DD-RSH-CAM run on ZnTe, Al on the Zn site (remark: this method missed its lab check) finished: highest stable charge state = 1 e, lowest stable net charge = -1 e
B3LYP-D4/C-PCM with no outer waters run on [NbF5(H2O)2] in water, singlet complex with a pentagonal-bipyramidal structure finished: length of the shortest Nb–F bond = 1.904 Å, length of the longest niobium–fluorine bond = 1.936 Å, bond length R(Nb–OH₂) = 2.226 Å
HSE06 run on GaP, interstitial Si (Si_i) diffusion, path: the lowest for long-range travel, charge +2 (remark: a rival form or path lies close; not checked against measurements) finished: ΔP_min, lowest principal value of the transition-state elastic dipole tensor less the orientational average of the ground-state one (P > 0 for expansion) = -11.0 eV, ΔP2 (ΔP1 ≤ ΔP2 ≤ ΔP3), principal values of the saddle-point elastic dipole minus the orientation-averaged ground-state dipole, positive = expansive = -4.2 eV, maximum eigenvalue of the elastic dipole difference P_saddle − ⟨Pgs⟩, with ⟨ ⟩ the average over orientations (positive = expansive) = 12.4 eV
HSE06 on r2SCAN+rVV10 geometries run on Ti-doped polar orthorhombic HfO2 (Pca2₁) with Ti on 6.25% of cation sites, (001) film, εxx = εyy = -1%, single SQS cell (Hf30Ti2O64) (remark: not checked against measurements) finished: theoretical Eg (counting any defect levels) = 4.70 eV